Calculated properties

We ran PBEsol on randomly distributed substitutional Nb on Rh sites in Rh (rhodium) (space group #225) (defect-to-lattice-site ratio 12.0:100) and found that its closest Nb···Nb contact is 2.73 Å, its d_min(Nb–Rh) is 2.56 Å and its closest Rh···Rh contact is 2.61 Å.